Simulation summary

[r²SCAN+rVV10] HgAsP (R3m): theoretical rate of change of the minimum vertical gap with the natural logarithm of volume = 1.80 eV, incompressibility K = 24.3 GPa
[r²SCAN+rVV10] RbLiHfSe3 (P21/m): energy separation between the two highest valence bands = 0.00 eV
[DFT (r2SCAN)] CaFe3N3 (P21/m, monoclinic): distance to the convex hull = 0.0 meV/atom, energy of cohesion = 4.82 eV atom⁻¹, theoretical density = 5.08 g/cm^3
[DFT (r2SCAN)] Ba3LaO4 (I4/mmm, tetragonal): dip position in the reflection spectrum = 660 nm, R_min at the reflectivity dip = 1 %